First-principles data

We ran r2SCAN on SnIF (space group Pmn21) and found that its ΔHf is -1.4 eV atom⁻¹.
We ran r2SCAN+rVV10 on tetragonal Hf2Nb2Te (space group P4/nmm) and found that its ΔHf is -0.3 eV atom⁻¹.
We ran r2SCAN on CsGe8H (space group P2/m) and found that its ΔHf is -0.1 eV atom⁻¹.
When orthorhombic GdAl(BO3)2 (space group Ibam) is calculated with r2SCAN, the ΔHf is -3.1 eV atom⁻¹.
When Ca2Ta2O7 (space group Imma) is calculated with r2SCAN, the ΔHf is -3.3 eV atom⁻¹.
We ran r2SCAN+rVV10 on monoclinic Hg2BeTe3 (space group Cc) and found that its ΔHf is -0.2 eV atom⁻¹.
We ran r2SCAN on tetragonal Cr2O4F (space group P4/n) and found that its ΔHf is -2.2 eV atom⁻¹.
When MgNb2N3 (space group P63/mmc) is calculated with r2SCAN, the ΔHf is -1.3 eV atom⁻¹.
When Nb4MoBe2Si (space group I4/mcm) is calculated with r2SCAN, the ΔHf is -0.4 eV atom⁻¹.
We ran r2SCAN+rVV10 on tetragonal Sm5Bi6 (space group P4/nmm) and found that its ΔHf is -1.0 eV atom⁻¹.
We ran r2SCAN on AuTa3O8 (space group Ibam) and found that its ΔHf is -2.6 eV atom⁻¹.
When tetragonal Cs2PbGe (space group I-42d) is calculated with r2SCAN, the ΔHf is -0.3 eV atom⁻¹.
When rhombohedral SiB2S3 (space group R-3m) is calculated with r2SCAN, the ΔHf is -0.5 eV atom⁻¹.
We ran r2SCAN+rVV10 on tetragonal LiTa8Mo4N16 (space group P4/mmm) and found that its ΔHf is -1.1 eV atom⁻¹.
We ran vdW-DF-cx on orthorhombic Mo3N2 (space group Fddd) and found that its ΔHf is -0.5 eV atom⁻¹.
When tetragonal LaMn2Ge2 (space group I4/mmm) is calculated with r2SCAN, the ΔHf is -0.7 eV atom⁻¹.
When orthorhombic CsSnBi (space group C2221) is calculated with r2SCAN, the ΔHf is -0.4 eV atom⁻¹.
We ran r2SCAN on TaW (space group Imma) and found that its ΔHf is -0.1 eV atom⁻¹.
When hexagonal Zr6RuAl2 (space group P-62m) is calculated with r2SCAN, the ΔHf is -0.4 eV atom⁻¹.
When CuGaSnTe4 (space group I-4) is calculated with HSE06, the ΔHf is -0.3 eV atom⁻¹.
We ran r2SCAN on monoclinic ZnGa7 (space group Pm) and found that its ΔHf is 0.0 eV atom⁻¹.
When tetragonal RbTe2 (space group I4/mmm) is calculated with r2SCAN+rVV10, the ΔHf is -0.7 eV atom⁻¹.
We ran r2SCAN on tetragonal ZrCdTl2 (space group P4/mmm) and found that its ΔHf is -0.1 eV atom⁻¹.
We ran r2SCAN+U on monoclinic ZnTaMo3O8 (space group P21) and found that its ΔHf is -2.2 eV atom⁻¹.
We ran r2SCAN on trigonal KBaCu (space group P-3m1) and found that its ΔHf is 0.0 eV atom⁻¹.
We ran HSEsol on Ir2Si3Te (space group P21) and found that its ΔHf is -0.5 eV atom⁻¹.
We ran HSE06 on orthorhombic PbSnO4 (space group P21212) and found that its ΔHf is -1.2 eV atom⁻¹.
We ran r2SCAN+rVV10 on cubic ThPtBi (space group F-43m) and found that its ΔHf is -0.9 eV atom⁻¹.
When monoclinic KV4O10F (space group Cm) is calculated with r2SCAN, the ΔHf is -2.5 eV atom⁻¹.
We ran r2SCAN+rVV10 on triclinic LiBi3S5 (space group P-1) and found that its ΔHf is -0.6 eV atom⁻¹.
When orthorhombic La13Bi11O24Se12 (space group Amm2) is calculated with HSE06, the ΔHf is -2.2 eV atom⁻¹.
We ran PBEsol on cubic MgBe3 (space group Pm-3m) and found that its ΔHf is 0.4 eV atom⁻¹.